Simulation summary

* the reaction H2O* → OH* + H* on Ru(0001) precovered with 3.1 Me-amd per nm², 1.59 nm² cell, Me-amd: N,N'-dimethylacetamidinate: RPBE//rev-vdW-DF2 (remark: the clean surface's cell may differ in width) energy of the transition state less that on the clean surface, both relative to the gas -0.10 eV